- N₄NbZr₃(112̄0) surface in R3̄m, No. 166, 6.4 Å thin film: r²SCAN calculated band gap 0.00 eV
- La₂Pd₂Pt in Immm, No. 71: r²SCAN calculated band gap 0.00 eV
- Bi₃Ga₃InP in Amm2, No. 38: HSE calculated band gap 0.00 eV
- CaZnPb, (10-10) film, about 12 Å thick, with Ga for the outermost Zn: GGA-PBEsol calculated band gap 0.00 eV
- Mo₈TaW₂(100) surface in C2/m, No. 12, 11.2 Å thin film: r²SCAN calculated band gap 0.00 eV
- ScPdIn2 in Cmcm, (001) surface, 7.3 Å film: HSE calculated band gap 0.00 eV
- Fe₂MnNi₃(100) surface in C2/m, No. 12, 14.9 Å thin film: GGA-PBEsol (remark: doubtful) calculated band gap 0.00 eV
- HfSSe₃Ta in Pm, No. 6, ultrathin sheet, 2-layer: LDA calculated band gap 0.00 eV
- Pd₈Rh(110) surface in I4/mmm, No. 139, 11.6 Å thin film: MVS calculated band gap 0.00 eV
- Pd₅Se(010) surface in C2/m, No. 12, 6.5 Å thin film: HISS calculated band gap 0.00 eV
- Ge₂O₈SiTi in Pmmm, No. 47: GW (G₀W₀@HSE06) calculated band gap 3.89 eV
- KS₂Sm(112̄0) surface in R3̄m, No. 166, 4.1 Å thin film: HSE (remark: doubtful) calculated band gap 2.51 eV
- As₂BaCdSr in Cmc2₁, No. 36: HSE calculated band gap 1.20 eV
- Pt₂Ru(001) surface in I4/mmm, No. 139, 17.5 Å thin film: HSE calculated band gap 0.00 eV
- Co₂IrNi, (112̄0)-oriented film, ca. 8 Å thick, outermost cobalt exchanged for rhodium: HISS calculated band gap 0.00 eV
- CuMnSe₃Sr(110) surface in Cmcm, No. 63, 11.2 Å thin film: HSE calculated band gap 0.00 eV
- LaLuO₁₂W₃ in Cc, No. 9: HSE calculated band gap 5.20 eV
- Mg2InN in P63/mmc: MS-B86bl calculated band gap 0.00 eV
- Cd₂S₂Se₂Sn in P1, No. 1: r²SCAN calculated band gap 1.46 eV
- Cu₇GaSi₂(100) surface in I4/mmm, No. 139, 5.9 Å thin film: LDA calculated band gap 0.00 eV
- In2S3 in Cmc21: r2SCAN+D3(BJ)-ATM calculated band gap 1.76 eV [experiment: In2S3 (β, I41/amd): band gap = 2.0 eV (direct)]
- AlMnNi₆ in P4/mmm, No. 123: PBEsol+DMFT calculated band gap 0.00 eV
- AuHf₂Pt, (001)-oriented film, thickness ≈ 13 Å, indices referred to the ordered cell: HSE calculated band gap 0.00 eV
- RuTaZr(110) surface in I4mm, No. 107, 11.3 Å thin film: r2SCAN+SOC calculated band gap 0.00 eV